TaSn3S6Se2, neutral S vacancy (site 3 of 6) in a sheet, 36-atom cell / WC (remark: doubtful) / work function φ: 5.00 eV
AuHg2InS4 (gold mercury indium sulfide) in Pmn2_1, #31 / PBEsol / E_f: -0.25 eV/atom
La-Pd-Ga compound LaPd4Ga in Cmmm, #65, substitutional In impurity at the Ga site, 1 of 6 replaced / r²SCAN+SOC (remark: doubtful: it includes the strain energy of another functional's geometry) / substitution energy E_sub: 0.45 eV
TiNb2Ge6 in C222 / OFR2 / electronic density of states near the Fermi level (within about 0.4 eV): 0.331 states/eV per atom
K3MnH5 (potassium manganese hydride) in I4/mcm, #140, neutral H vacancy (1-fold site), pure-element reservoirs, 36-atom supercell / PBEsol (remark: not the ground state) / ΔEf: 1.07 eV
Ti2NAs in P63/mmc, Bi substituting for Ti, 1 in 16 / r²SCAN / lattice parameter a: 3.234 Å / length of lattice vector c: 11.84 Å / average nearest-neighbor distance at the 3-coordinate dopant site: 2.555 Å / volume change per atom: 4.480 %
MgSe (magnesium selenide) in P4_2/mnm, #136, substitutional As impurity at the Se site, 1 of 16 replaced / PET-OMat-S (machine-learned potential) / substitution energy E_sub: 2.35 eV
WAlO4 (tungsten aluminum oxide) in Cmmm, #65 / LAK / electronic density of states near the Fermi level (within about 0.4 eV): 0.140 states/eV per atom